Computed values

formula & system & functional & remark & (+4/+3) charge transition level above the a-InGaZnO4 VBM [eV] \\
\hline
C on O's site with added H near the interface of amorphous SiO2 on amorphous InGaZnO4 (model 2) & 6.6 Å into the amorphous InGaZnO4 from interface 1 & TASK & one site in one model; one charge is only metastable; the defect moves or rebonds away from this site; a nearby site is lower; a lower state of another sort isn't counted; includes a wider rearrangement of the stack; an unsure charge correction; its depth differs with its charge; the same calculation in HSE06 missed its lab check & 5.22 \\